Simulation summary

## bixbyite In2O3 (space group Ia-3, no. 206), C_O–Sn_In, charge 0, spin 1/2, on the In site with 6 O at a mean 2.18 Å, about C1 symmetry, nucleus: O with 1 Sn at 2.16 Å and 3 In at 2.16 to 2.29 Å, 2.88 Å from the atom with the most spin
hybrid DFT (HSE06) results
oxygen-17 hyperfine interaction tensor eigenvalue closest to zero: -17.8 MHz
intermediate-magnitude principal value of the ¹⁷O hyperfine tensor: -18.6 MHz
oxygen-17 hyperfine interaction tensor eigenvalue farthest from zero: -45.2 MHz
core correction A_1c to the ¹⁷O Fermi-contact hyperfine coupling: 6.92 MHz

## sapphire (Al2O3), Ca_Al–Ge_Al, charge -1, spin 1/2, about C3 symmetry, nucleus: O with 3 Al at 1.82 to 1.94 Å and 1 Ge at 2.05 Å, 2.05 Å from the atom with the most spin, mean of 3 alike
hybrid DFT (HSE06) results
remark: this charge is never the stable one
oxygen-17 hyperfine interaction tensor eigenvalue closest to zero: -110 MHz
intermediate-magnitude principal value of the ¹⁷O hyperfine tensor: -111 MHz
oxygen-17 hyperfine interaction tensor eigenvalue farthest from zero: -167 MHz
core correction A_1c to the ¹⁷O Fermi-contact hyperfine coupling: 13.6 MHz

## HfZrO4 (space group Pc), F on O's site next to Y on Hf's site, polar orthorhombic phase, Hf and Zr in alternate (001) planes, charge -1, spin 1/2, on the O site with 1 Hf and 2 Zr at a mean 2.11 Å, about C1 symmetry, nucleus: O with 2 Zr at 2.14 to 2.17 Å and 2 Hf at 2.14 to 2.19 Å, 2.17 Å from the atom with the most spin
hybrid DFT (HSE06) results
remark: this charge is never the stable one
oxygen-17 hyperfine interaction tensor eigenvalue closest to zero: 3.42 MHz
intermediate-magnitude principal value of the ¹⁷O hyperfine tensor: 4.87 MHz
oxygen-17 hyperfine interaction tensor eigenvalue farthest from zero: -16.5 MHz
core correction A_1c to the ¹⁷O Fermi-contact hyperfine coupling: 3.92 MHz

## zircon-type ZrSiO4, V_O–V_Si, charge -1, spin 1/2, about C1 symmetry, nucleus: O with 1 Si at 1.62 Å and 2 Zr at 2.27 to 2.28 Å, 2.23 Å from the atom with the most spin
hybrid DFT (HSE06) results
remark: this charge is never the stable one
oxygen-17 hyperfine interaction tensor eigenvalue closest to zero: -61.3 MHz
intermediate-magnitude principal value of the ¹⁷O hyperfine tensor: -61.5 MHz
oxygen-17 hyperfine interaction tensor eigenvalue farthest from zero: -102 MHz
core correction A_1c to the ¹⁷O Fermi-contact hyperfine coupling: 9.90 MHz

## monoclinic HfO2, W_Hf–H_i, charge -1, spin 1, about C1 symmetry, nucleus: O with 2 Hf at 2.04 to 2.06 Å and 1 W at 2.18 Å, 2.18 Å from the atom with the most spin
hybrid DFT (HSE06) results
oxygen-17 hyperfine interaction tensor eigenvalue closest to zero: -0.59 MHz
intermediate-magnitude principal value of the ¹⁷O hyperfine tensor: -2.86 MHz
oxygen-17 hyperfine interaction tensor eigenvalue farthest from zero: -5.89 MHz
core correction A_1c to the ¹⁷O Fermi-contact hyperfine coupling: 0.51 MHz

## rutile TiO2, point defect Rh_Ti, charge +1, spin 1, about Cs symmetry, nucleus: O with 3 Ti at 1.93 to 1.97 Å, 4.02 Å from the atom with the most spin, mean of 4 alike
hybrid DFT (HSE06) results
oxygen-17 hyperfine interaction tensor eigenvalue closest to zero: 0.06 MHz
intermediate-magnitude principal value of the ¹⁷O hyperfine tensor: 0.14 MHz
oxygen-17 hyperfine interaction tensor eigenvalue farthest from zero: -2.58 MHz
core correction A_1c to the ¹⁷O Fermi-contact hyperfine coupling: 0.64 MHz

## baddeleyite (ZrO2), point defect Tc_Zr, charge 0, spin 3/2, about C1 symmetry, nucleus: O with 1 Tc at 1.97 Å and 2 Zr at 2.09 to 2.11 Å, 1.97 Å from the atom with the most spin
hybrid DFT (HSE06) results
oxygen-17 hyperfine interaction tensor eigenvalue closest to zero: -1.91 MHz
intermediate-magnitude principal value of the ¹⁷O hyperfine tensor: 4.73 MHz
oxygen-17 hyperfine interaction tensor eigenvalue farthest from zero: -6.39 MHz
core correction A_1c to the ¹⁷O Fermi-contact hyperfine coupling: 2.17 MHz

## ZnO, Cu_Zn–N_O, charge +3, spin 1/2, about Cs symmetry, nucleus: O with 1 N at 1.25 Å, 1.25 Å from the atom with the most spin
hybrid DFT (HSE06) results
remark: may be spin-contaminated
oxygen-17 hyperfine interaction tensor eigenvalue closest to zero: 42.5 MHz
intermediate-magnitude principal value of the ¹⁷O hyperfine tensor: -81.4 MHz
oxygen-17 hyperfine interaction tensor eigenvalue farthest from zero: -96.4 MHz
core correction A_1c to the ¹⁷O Fermi-contact hyperfine coupling: 69.3 MHz